Calculated properties

crystal; space group; case; method; remark; result
bare (001) surface of the monoclinic polymorph of HfO2; -; ordered monolayer of the thiol C2H6S (R-SH → RS* + H*, R = ethyl, H* on a surface anion); BEEF-vdW on rev-vdW-DF2 geometries; "not checked against measurements; a small difference, which magnifies errors"; reaction energy per added molecule (on going from 2.53 to 3.79 per nm², negative if favourable) -0.5 eV
amorphous InGaZnO4 (a-InGaZnO4); -; O atom (bonded to 1 In, 1 Ga and 1 Zn at 1.85 to 2.07 Å), undefected host, quenched structure no. 4; r2SCAN with semicore states; "such values missed their lab check; a learned potential made the glass"; quadrupole coupling C_Q of ¹⁷O -4.01 MHz
SiH3(NiPr2) on dehydrated amorphous SiO2 with strained, exposed Si and 1.4 free OH/nm²; -; coverage 0.69 per nm², reacted: split into SiC6H16N (on O) and H (on Si), 1 Si-H bond opened; r2SCAN+rVV10; "this method missed its lab check; one small patch, and a learned potential made the glass; the surface is metastable, as it has a lower form; other products may be lower"; reactive adsorption energy from the gas (negative if exothermic) -3.39 eV
2×1-reconstructed Si(001) with rebonded SB steps, otherwise H-terminated; -; reaction Si3H8(g) → SiH(SiH3)2* + H* (dissociative adsorption) at two neighbouring rebonded atoms at a step's foot (bare Si and bare Si), surface supercell of 4.73 nm²; r2SCAN+rVV10; -; "length of the new Si-Si bond in the product 2.34 Å; length of the new H-Si bond in the product 1.49 Å"
Rh (rhodium); #225; -; r2SCAN; not checked against measurements; bulk ballistic conductance per area at 300 K (along [1-21]) 2.31 ×10¹⁵ S/m²
amorphous Si3N4 with 4.3 NH2 and 4.3 NH per nm²; -; etch step (*N)3Si(NH2) + HF(g) → (*N)3SiF + NH3(g) (HF replacing NH2), at the Si that starts bonded to N at 1.73, N at 1.73, N at 1.79 and N at 1.79 Å, whose 1.73 Å bond breaks, 1.16 nm² cell; transition-state theory on r2SCAN+rVV10; "this method missed its lab check on barriers; its edge-sharing tetrahedra may be unusually reactive; one patch of a glass that a learned potential made; one site of one small amorphous model; the surface is metastable, as it has a lower form"; "log10 of the rate of crossing the barrier in s⁻¹ (from the gas at 1 Torr, per free site, 250 °C) 0.5; log10 of the rate of crossing the barrier in s⁻¹ (from the gas at 1 Torr, per free site, 600 °C) 1.2; log10 of the rate constant of crossing the barrier in s⁻¹ (from the adsorbed state, 25 °C) -7.4; log10 of the rate constant of crossing the barrier in s⁻¹ (from the adsorbed state, 250 °C) 1.1; log10 of the rate constant of crossing the barrier in s⁻¹ (from the adsorbed state, 600 °C) 5.6"
hcp Ru(11-21) with a flat, clean surface; -; primitive surface unit cell; r2SCAN; not checked against measurements; fraction of electrons reflected into another band 0.58
an O vacancy near the interface of HfO2/SiO2 on Si(110); -; 2.5 Å into the amorphous SiO2 from interface 1, the upper (110) face of Si against SiO2, at a site bonded to 2 Si; HSE06; "one site in one model; one charge is only metastable; not converged with the cell's size; this method missed its lab check; includes rebonding"; mass-weighted displacement ΔQ between the charge states (+2/0) 28.6 amu^½ Å
gas-phase dissociative electron attachment e⁻ + Zn(OSiMe3)2 → Zn(OSiMe3)⁻ + OSiMe3; -; -; ωB97M-V//ωB97X-D3(BJ); not checked against measurements; thermochemical threshold energy at 0 K 2.45 eV
MoCl on Mo(321) with 16.2 preadsorbed Si atoms per nm²; -; A = 1.11 nm²; rev-vdW-DF2; -; "net Bader charge on the adsorbate 0.02 e; work function change on adsorption 0.41 eV; highest harmonic wavenumber of the adsorbate 358 cm-1"
clean Ir(111); -; C atom (bonded to 3 H, and to Ir of the surface) of intact adsorbed CH3, 0.98 nm⁻² coverage; RPBE ΔSCF on r2SCAN+rVV10 geometries; not checked against measurements; core-level C 1s binding-energy shift (relative to C bonded to 4 H in gaseous CH4, after adding the adsorbate-free surface's work function) -2.83 eV
Ge (germanium); #227; substitutional Ga solute on the Ge site at a coherent (111) twin boundary, net charge -1 e; r2SCAN (VASP); not checked against measurements; "segregation energy (on the site nearest the fault plane, negative if bound) 0.014 eV; segregation energy (on the lowest site near the fault, negative if bound) 0.001 eV"
bare α-Al2O3(0001); -; "Si atom (in C2H6FSi; bonded to F and 2 C, and to O of the surface) of reacted SiMe3F (split into C2H6FSi (on Al and O) and CH3 (on Al)), coverage 0.73 per nm²"; PBEsol ΔSCF on r2SCAN+rVV10 geometries; "its lab check passed, but had no case like this; other products may be lower"; core-level Si 2p3/2 binding energy (from the vacuum level of the adsorbate-free surface, calibrated to one measured line) 107.54 eV
Hf0.5Zr0.5O2 (polar orthorhombic Pca2₁) doped with Yb on 18.8% of the cation sublattice and charge-balanced by vacancies on 4.69% of O sites; -; at zero stress, single quasirandom Hf13Zr13Yb6O61 supercell without domain walls, tensor axes: 1 long axis, 3 along P (P = 0 in fluorite); LDA; "not checked against measurements; the polar phase is strongly distorted"; "piezoelectric constant d33 -2.1 pm/V; piezoelectric constant d31 6.1 pm/V; piezoelectric constant d32 -3.0 pm/V; piezoelectric constant d15 5.5 pm/V; piezoelectric constant d24 14.4 pm/V; piezoelectric constant d33,f of a clamped film (along c) -1.17 pm/V"
perovskite SrTiO3 with 1 Zn for Ti and 1 O vacancy in 4 formula units; -; lowest arrangement found, stress-free, space group Cm, pseudocubic axes a ≤ b ≤ c; r2SCAN+rVV10; "this method missed its lab check; the cell is polar, so this may be a frozen ferroelectric's response; its symmetry isn't settled; omits the quantum motion that keeps real SrTiO3 non-polar"; "soft-mode frequency along a 90 cm-1; soft-mode frequency along b 82 cm-1; soft-mode frequency along c 78 cm-1; soft-mode share of the ionic permittivity along a 0.24; soft-mode share of the ionic permittivity along b 0.30; soft-mode share of the ionic permittivity along c 0.88"